DFT results

- substitutional F at the O site in low-density amorphous InGaZnO4 (ρ = 5.53 g/cm³), threefold O site in the pristine host, with Ga at 1.81 Å, Zn at 1.92 Å and In at 2.13 Å: HSE06 (remark: a learned potential made the glass; not checked against measurements; one site in one model) Fermi level, counted upwards from the conduction band minimum, at which the ion takes two electrons and parts into a neutral O vacancy and a distant ion (charge +1) 0.12 eV
- F-for-O substitution in amorphous Ga-Zn oxide with 1 Ga to every 5 Zn, at the oxygen site with four zinc nearest neighbours at 1.93, 1.95, 1.95 and 2.02 Å prior to defect formation: DD-PBE0 (remark: a learned potential made the glass; not checked against measurements; one site in one model) Fermi level, counted upwards from the conduction band minimum, at which the ion takes two electrons and parts into a neutral O vacancy and a distant ion (charge +1) -0.50 eV